AuSn in Cmcm was studied in r2SCAN-L (remark: doubtful: it includes the strain energy of another functional's geometry), where its energy relative to the P63/mmc structure equals 28.61 meV/atom.